First-principles data

crystal  space group  system  experimental value  method  remark  result
Al₃P₂As  P3m1  (0001)-plane biaxial strain: +0.8%  -  SevenNet-0 (machine-learned potential)  -  energy relative to the unstrained cell 1.341 meV/atom; mean in-plane stress, positive in tension 1.240 GPa
Ba2TaSnO6  P4/mmm  -  -  SevenNet-l3i5 (machine-learned potential)  -  energy of formation -2.55 eV/atom
Hf₄CdAlC₂ (hafnium cadmium aluminum carbide)  P6̄m2  -  -  MACE-MPA-0 (machine-learned potential)  -  bulk modulus 125 GPa
Zr2Ni8AgGa  R3m  -  -  DFT-PBE  -  volume 13.2 Å³/atom
zincblende AlAs  F4̄3m  -  smallest direct gap = 3.13 eV (Γ point)  HSE06@PBE  -  calculated smallest direct gap 2.773 eV
Lu2Si2O7  Fd-3m  -1% uniaxial strain along [110]  -  DFT-r2SCAN  -  energy relative to the unstrained cell 1.358 meV/atom; uniaxial stress, positive in tension -3.690 GPa
YAlIn2N4  Pmm2  -  -  DFT-PBEsol  doubtful  hole mass (harmonic mean over directions) 0.515 m_e
Fe3Co4  R-3m  +2.4% uniaxial strain along [11-20], other dimensions held  -  SevenNet-0 (machine-learned potential)  -  energy relative to the unstrained cell 5.813 meV/atom; uniaxial stress, positive in tension 6.950 GPa
BaSrF₄ (barium strontium fluoride)  P4/nmm  (001)-plane biaxial strain: -0.5%  -  DFT-PBEsol  -  lattice constant a 4.175 Å; lattice constant c 12.02 Å; density 4.769 g/cm³; mean distance to the nearest neighbour 2.557 Å; shortest distance from Sr to its first shell of neighbours 2.522 Å; longest distance from Sr to its first shell of neighbours 2.526 Å
NaSbSeTe  -  sheet, +2.4% uniaxial strain along a shortest lattice vector  -  SevenNet-l3i5 (machine-learned potential)  -  energy relative to the unstrained cell 1.792 meV/atom; uniaxial stress, positive in tension 1.022 N/m
Zn₆S₂Se₃Te  P3m1  +3% shear, axes [0001] and [11̄00]  -  Stillinger-Weber (force field)  -  energy relative to the unstrained cell 1.923 meV/atom; shear stress 0.882 GPa
SrCaHfAlO₆  F4̄3m  (001)-plane biaxial strain: -4.5%  -  DFT-PBE  -  volume 11.6 Å³/atom